We ran PBEsol on Mg4SSeTe2 [P-42m] (under biaxial strain of -1% in the (001) plane) and found that its lowest optical phonon at the zone centre (negative if imaginary) is 55.87 cm⁻¹, its mean electronic relative permittivity is 5.134 and its long-wavelength refractive index (mean over directions) is 2.266.